Simulation summary

h-BN in P63/mmc, interstitial H next to interstitial H, at the measured lattice, charge -1, spin 1/2, about C2h symmetry, nucleus: B with 1 H at 1.41 Å and 3 N at 1.49 to 1.50 Å, 1.41 Å from the atom with the most spin, mean of 2 alike / HSE06 (remark: this charge is never the stable one; in a test radical the isotropic part was over 25% off the all-electron value) / smallest-magnitude principal value of the ¹¹B hyperfine tensor 32.9 MHz / middle ¹¹B hyperfine tensor eigenvalue (ordered by magnitude) 32.9 MHz / principal ¹¹B hyperfine coupling constant with the largest absolute value 83.8 MHz / core contribution to A_iso(¹¹B) -19.4 MHz
free-standing (001) nanosheet of β-Ga2O3 (C2/m) containing 6 layers of cations, indexed on a 12.2 × 3.0 × 5.8 Å cell, 2×1 cell, with 1 × (3 O replaced by 2 N) on each face per 37 Å² cell / LDA on r2SCAN+rVV10 geometries (remark: not checked against measurements) / γ_surf (mean of both faces, relative to the crystal and free NH3 and H2O at 0 K) 3.01 J/m² / energy relative to the bulk β (C2/m) phase and free NH3 and H2O at 0 K 583.0 meV per cation / energy of the substituted film plus released H2O minus that of the bare film plus consumed NH3, per 3 O replaced by 2 N 3.050 eV / abs(E_vac(top face) − E_vac(bottom face)) 0.00 eV
HF(a) → F(a) + H(a) dissociation step on the Co(0001) facet / rev-vdW-DF2 (remark: not checked against measurements) / ΔE_rxn (species adsorbed separately) -0.89 eV
Pd substitutional at the Mo site of freestanding single-layer 2H-MoSe2 / HSE06 (remark: such sites, shapes and spins missed their lab check) / total magnetic moment (spin only) in charge state +1 3 Bohr magnetons / distance from Pd to the nearest Se atom, charge state q = +1 2.45 Å / Bader (QTAIM) charge of the Pd atom, q = +1 0.08 e / distance from Pd to the nearest Se atom, charge state q = 0 2.42 Å / Bader (QTAIM) charge of the Pd atom, q = 0 0.10 e / distance from Pd to the nearest Se atom, charge state q = -1 2.42 Å
α-cristobalite SiO2(101) with 4.9 single silanols per nm², reaction O-H* + SiMe3(OEt) → O-SiMe2(OEt)* + CH4 (first ligand exchange), 1.63 nm² cell / ωB97M-V//r2SCAN+rVV10 (remark: r2SCAN+rVV10 missed its lab check on barriers) / energy barrier measured from the adsorbed state 2.10 eV / ETS − E(separated reactants) 1.23 eV / ΔE‡_rev (adsorbed products) 3.39 eV / Ea,overall incl. desorption (largest energy increase from any state to a later one) 2.10 eV
a-InGaZnO4 (cooling rate 270 K/ps), O atom (bonded to 1 In and 2 Ga; 3.02 Å from the defect) at interstitial H (charge -1; as H on metal; nearest metals Ga at 1.6 Å, Zn at 2.5 Å, Zn at 2.8 Å, Ga at 3.1 Å and Ga at 3.2 Å) / r2SCAN (remark: such values missed their lab check; a learned potential made the glass; usually not the lowest form at this charge) / electric quadrupole coupling constant C_Q of the O-17 nucleus 4.80 MHz / electric-field-gradient (EFG) asymmetry η 0.37
OH⁻ formation from gaseous In(OH)3 by electron-induced ion-pair dissociation, leaving In(OH)2⁺ / ωB97M-V//ωB97X-D3(BJ) (remark: not checked against measurements) / thermochemical onset at 0 K 9.51 eV
bare Ru(0001), reaction C2H5S* → C2H5* + S* at a full inhibitor layer of ethanethiol (bound by EtSH → C2H5S* + ½ H2; 6.3 per nm²), 1.57 nm² cell / transition-state theory on optB88-vdW//r2SCAN+rVV10 (remark: r2SCAN+rVV10 missed its lab check on layers' densities and losses; its electronic state is in doubt) / forward Arrhenius activation energy at 250 °C 0.81 eV / log10(kf/s⁻¹) at 250 °C 5.3 / log10 of the gross forward rate per site in s⁻¹ at 250 °C, not corrected for the reverse reaction 5.3